Calculations on WMo2 [P-3m1] (+3% uniaxial strain along [0001]) with DFT (PBEsol) (remark: doubtful) yield an elastic strain energy of 13.00 meV atom⁻¹.
Calculations on Al2 C3 Ta5 [R-3m] (+1% equibiaxial strain in (0001)) with DFT (PBE) yield an out-of-plane strain ε_⊥ for the (0001) orientation of -0.763 %.
With DFT (PBEsol), we obtain for Al1 Ga1 In1 P3 [Cm] a formation energy from the elements of -0.38 eV per atom.
Calculations on Sr2Fe2OS2F2 [I4/mmm] with DFT (PBE) yield a theoretical E_g of 0.00 eV.
Calculations on Ba1 Ca2 O9 Ti3 [Cmmm] (under 6 GPa pressure) with DFT-LDA yield a theoretical E_g of 1.80 eV.
Calculations on RuCo2IrSi8 [Pmmm] (at 12 GPa) with r2SCAN meta-GGA yield an atomic volume of 13.0 Å³/atom.
Calculations on C2 Si1 Ti1 [P-4m2] with DFT (PBEsol) yield an atomic volume of 11.6 Å³/atom.
Calculations on α-GeS [Pnma] (at 2 GPa) with DFT (PBEsol) yield a bulk modulus K of 53 GPa. In experiments on GeS (alpha-SnS type, Pnma) at ambient pressure, the bulk modulus is 40.7 GPa.
With HSE06@PBE, we obtain for cubic boron arsenide [F-43m] a theoretical E_g of 1.83 eV. Measurements on it find a band gap of 1.81 eV (cubic).
Calculations on a sheet of MoO3 with DFT (PBE) yield an electron affinity χ of 6.80 eV.
Calculations on an isolated sheet of cadmium fluoride (CdF2) (+1.6% uniaxial strain along the shortest lattice vector) with HSEsol yield a theoretical E_g of 5.80 eV.
Calculations on YVSe4 [P-6m2] with optB88-vdW (remark: doubtful) yield a N(E_F) of 0.810 states/eV per atom.
With WC, we obtain for Br1 Cs2 F1 [Fm-3m] a CBM effective mass of 0.35 m_e.
Calculations on Ga3Al4P7 [R3m] (R3m order with 29% unlike pairs) with DFT (PBEsol) yield an E − E(R3m order, 43% unlike pairs) of -0.842 meV atom⁻¹.
With PBE+D3(BJ), we obtain for magnesium iodide (MgI2) [P4/mmm] (remark: doubtful) a lattice constant c of 4.587 angstrom.
With DFT (PBE), we obtain for As1 Ca2 Cd2 I2 Sb1 [Fmm2] (+2.4% [001]/[100] shear strain) an elastic strain energy of 0.289 meV atom⁻¹ and a stress in shear of 0.100 GPa.
Calculations on Mn2 Nb2 Sc1 Ta1 [Imm2] with r2SCAN meta-GGA yield an electronic density of states near the Fermi level (within about 0.2 eV) of 0.648 states/eV per atom.
Calculations on RuIrAgCu [P3m1] with DFT (PBE) yield an atomic volume of 14.6 Å³/atom.
Calculations on B1 In1 P2 [P-4m2] (+4.5% equibiaxial strain in (001)) with r2SCAN meta-GGA (remark: doubtful: the gap is so narrow that the bands may be crossed or inverted) yield a theoretical E_g of 0.05 eV.
Calculations on zinc-blende SiGe with AM05 yield a theoretical E_g of 0.59 eV. As measured, Si0.5Ge0.5 (alloy, amorphous) has an optical gap of 1.43 eV (film, hydrogenated a-Si,Ge:H, about 50 at.% Ge, magnetron sputtered, Tauc plot).
Calculations on a sheet of ZrS2 (on the lattice of ZrSe2) with MACE-MPA-0 (machine-learned potential) yield a lowest optical phonon frequency at Γ (imaginary shown as negative) of 130.1 1/cm.
With DFT (PBEsol), we obtain for HgZnS2 [Cm] (+0.8% biaxial strain in the (001) plane) a CBM effective mass of 0.06 m_e.
Calculations on As1 Bi1 Ca1 Mg2 [P3m1] with DFT (PBEsol) yield a formation energy from the elements of -0.72 eV per atom.
Calculations on Ge1 Pb1 Si14 [P-42m] (-2% equibiaxial strain in (100)) with DFT (PBEsol) yield an elastic strain energy of 8.095 meV atom⁻¹ and a mean in-plane normal stress in the tension-positive convention of -3.152 GPa.